First-principles data

compound, space group, theory, semilocal ionisation energy [eV], semilocal electron affinity [eV]
Rb2HfS3(010) surface, "Pnma, #62", r²SCAN, 4.11, 1.71